- orthorhombic Tc3Sn (Pmmn): r2SCAN meta-GGA (remark: the magnetic order is undecided) maximum local moment m_max 0.41 μB, spontaneous magnetization 0.00 T, abs(P(EF)) 0.00 %, ferromagnetic stabilization energy relative to the lowest competing magnetic order -0.4 meV per magnetic atom
- trigonal NbWCo2 (P-3): r2SCAN meta-GGA (remark: the magnetic order is undecided) maximum local moment m_max 1.99 μB, spontaneous magnetization 0.75 T, abs(P(EF)) 25 %, ferromagnetic stabilization energy relative to the lowest competing magnetic order 0.0 meV per magnetic atom
- MgMoCo (P4mm): r2SCAN meta-GGA (remark: the magnetic order is undecided) maximum local moment m_max 2.06 μB, spontaneous magnetization 0.34 T, abs(P(EF)) 28 %, ferromagnetic stabilization energy relative to the lowest competing magnetic order -3 meV per magnetic atom
- tetragonal LiMgMn2Ge2 (P4mm): r2SCAN meta-GGA maximum local moment m_max 3.54 μB, spontaneous magnetization 0.00 T, abs(P(EF)) 0.00 %, ferromagnetic stabilization energy relative to the lowest competing magnetic order -142 meV per magnetic atom
- trigonal MnRhGa (P3m1): r2SCAN meta-GGA maximum local moment m_max 3.80 μB, spontaneous magnetization 0.00 T, abs(P(EF)) 0.00 %, ferromagnetic stabilization energy relative to the lowest competing magnetic order -167 meV per magnetic atom
- tetragonal NiHf2O6 (I4/mmm): r2SCAN+U (remark: the magnetic order is undecided) maximum local moment m_max 1.90 μB, spontaneous magnetization 0.27 T, abs(P(EF)) 82 %, ferromagnetic stabilization energy relative to the lowest competing magnetic order 0.0 meV per magnetic atom
- monoclinic YSc2O4 (Pm): r2SCAN meta-GGA maximum local moment m_max 0.21 μB, spontaneous magnetization 0.02 T, abs(P(EF)) 13 %
- Mo2Se5 (C2/m): r2SCAN+rVV10 (remark: the magnetic order is undecided) maximum local moment m_max 0.28 μB, spontaneous magnetization 0.01 T, abs(P(EF)) 15 %
- Fe2P-type Mn2P: r2SCAN meta-GGA (remark: the magnetic order is undecided) maximum local moment m_max 3.47 μB, spontaneous magnetization 1.29 T, abs(P(EF)) 33 %, ferromagnetic stabilization energy relative to the lowest competing magnetic order -26 meV per magnetic atom [measured: ordered moment 1.68 μB (hexagonal, for Mn, 4.2 K, Mn II site)]
- SrSnTc2O6 (R3): HSE06 hybrid DFT maximum local moment m_max 1.60 μB, spontaneous magnetization 0.00 T, ferromagnetic stabilization energy relative to the lowest competing magnetic order -258 meV per magnetic atom
- VCr2Cu (Cmme): r2SCAN meta-GGA maximum local moment m_max 2.44 μB, spontaneous magnetization 0.00 T, abs(P(EF)) 0.00 %, ferromagnetic stabilization energy relative to the lowest competing magnetic order -185 meV per magnetic atom
- CoTi2Se4 (C2/m): r2SCAN meta-GGA maximum local moment m_max 1.84 μB, spontaneous magnetization 0.00 T, abs(P(EF)) 0.00 %, ferromagnetic stabilization energy relative to the lowest competing magnetic order -8 meV per magnetic atom